First-principles data

Task: estimate the WC result for Si2 Ta3 (space group P4/mbm, #127) (remark: doubtful: it includes the strain energy of another functional's geometry).
Answer: ΔEf -0.60 eV per atom